DFT results

H₆Li₄Os in R3̄c / r2SCAN shifted to the HSE06 gap / refractive index at long wavelengths: 1.98 / electronic permittivity: 3.94 / refractive index at 589 nm: 2.04 / birefringence at long wavelengths: 0.016 / birefringence at 589 nm: 0.020 / Abbe number: 25
zinc tetrafluoroborate (Zn(BF₄)₂) in C2/m / HSE06 / computed band gap: 9.02 eV
C₂LiO₆Yb in C2/c / r2SCAN / sizes of spin moments (with spin-orbit coupling, Yb): 0.81 μB
scandium(III) sulfide (Sc₂S₃) in P1̄ / r2SCAN / elastic constant (C11): 127 GPa / elastic constant (C12): 36.3 GPa / elastic constant (C13): 36.0 GPa / elastic constant (C22): 125 GPa / elastic constant (C23): 35.7 GPa / elastic constant (C33): 108 GPa
PtSc₂Zn in P4/mmm / r2SCAN (remark: metallic, and in good metals electrons carry most of the heat) / bulk over shear modulus: 2.16 / longitudinal sound speed: 4.65 km/s / transverse sound speed: 2.49 km/s / mean sound speed: 2.78 km/s / Debye temperature: 316 K / minimum lattice thermal conductivity: 0.78 W/(m K)
NaZnCl3 in C2/c / r2SCAN+rVV10 shifted to the HSE06 gap / onset of direct absorption at 1 per μm: 5.88 eV / computed onset above band gap: 0.06 eV / onset of direct absorption at 10 per μm: 6.50 eV / direct absorption at 589 nm: 0.00 per μm / efficiency of an ideal solar cell 0.5 μm thick by direct absorption: 0.0 %
BaMg5Ge2 in Immm / r2SCAN / elastic constant (C11): 88.7 GPa / elastic constant (C12): 18.6 GPa / elastic constant (C13): 24.1 GPa / elastic constant (C22): 96.9 GPa / elastic constant (C23): 17.7 GPa / elastic constant (C33): 91.5 GPa
As₄Ni₂Pd₂TiZr₂ in Pm / r2SCAN / volume: 16.6 Å³/atom